Calculated properties

Q: What does r2SCAN give for Ag2Pt3Sr (space group P6/mmm)?
A: The ρλ along the c-axis is 22.63 10⁻¹⁶ Ω m².

Task: estimate the PBEsol result for RuCoNiAl3 (space group P4mm) (+2% biaxial strain in the (001) plane) (remark: doubtful).
Answer: ρλ along the c-axis 27.10 10⁻¹⁶ Ω m²

Task: estimate the r2SCAN result for ZnAuSrSi2 (space group I-4m2).
Answer: ρλ along the c-axis 21.26 10⁻¹⁶ Ω m²

Q: What does PBEsol give for InY2S (space group R-3m) (on the lattice of Sc2InS)?
A: The ρλ along the c-axis is 19.96 10⁻¹⁶ Ω m².

Q: What does PBEsol give for Ga2SrGe2 (space group P-3m1)?
A: The ρλ along the c-axis is 59.41 10⁻¹⁶ Ω m².

Q: What does r2SCAN give for NiCuYB2C (space group I-4m2)?
A: The ρλ along the c-axis is 15.32 10⁻¹⁶ Ω m².

Task: estimate the r2SCAN result for AuPt (space group P4/nmm) (2 + 2 superlattice).
Answer: ρλ along the c-axis 14.22 10⁻¹⁶ Ω m²

Task: estimate the r2SCAN result for LaNi2P2 (space group I4/mmm).
Answer: ρλ along the c-axis 12.96 10⁻¹⁶ Ω m²